| formula | space group | system | theory | remark | result | experimental value |
|---|---|---|---|---|---|---|
| PbSiGe2 | P3m1 | at 1.5 GPa | DFT (PBE) | - | density of states at the Fermi level 0.217 states/eV per atom; mean Fermi velocity 4.304 10⁵ m/s | - |
| TiTaSi2 | Pmmm | - | DFT (PBE) | - | density 7.745 g/cm³; mean distance to the nearest neighbour 2.600 Å; lattice constant a 3.584 Å; lattice constant b 3.768 Å; lattice constant c 4.524 Å; mean distance from the Ta site to its 12 nearest neighbours 2.810 Å | - |
| TlKCl2 | P-3m1 | - | DFT (PBE) | - | lowest optical phonon at the zone centre (negative if imaginary) 43.84 cm⁻¹ | - |
| ScSnGeSbSe5 | P3m1 | +2% biaxial strain in the (0001) plane, other dimensions held | DFT (r2SCAN) | - | hole mass (harmonic mean over directions) 0.485 m_e | - |
| ordered GaTe0.25Se0.5S0.25 | P3m1 | - | r2SCAN+D3(BJ) | - | mean electron mass 0.15 electron masses | - |
| hexagonal BN | - | +0.8% uniaxial strain along [11-20] | rev-vdW-DF2 | - | lattice constant c 6.550 Å; density 2.292 g/cm³; mean distance to the nearest neighbour 1.449 Å; shortest distance from B to its first shell of neighbours 1.449 Å; longest distance from B to its first shell of neighbours 1.456 Å; mean transverse strain -0.068 % | unstrained BN (hexagonal (h-BN), P63/mmc): a = 2.5, c = 6.6 Å; unstrained BN (hexagonal, P63/mmc): density 2.27 g/cm³ (ceramic, sintered) |
| rutile GeO2 | P4_2/mnm | - | HSEsol | - | computed band gap 3.04 eV | optical gap 5.35 eV (rutile, direct-allowed transition) |
| In2NCl | P3m1 | - | DFT-LDA | doubtful: it includes the strain energy of another functional's geometry | energy of formation -0.31 eV per atom | - |
| NbLaBa2O6 | C2/m | - | PW91 | - | mean electron mass 0.80 electron masses | - |
| ordered AlP0.25As0.75 | Cm | - | rSCAN | - | computed band gap 1.75 eV | - |
| In3Au3Co2 | P3m1 | -1.5% uniaxial strain along [0001] | rVV10 | doubtful | energy relative to the unstrained cell 0.333 meV/atom | - |
| ordered Hf0.75Zr0.25O2 | Amm2 | +1.6% uniaxial strain along [100] | DFT (PBEsol) | - | mean electron mass 0.82 electron masses | - |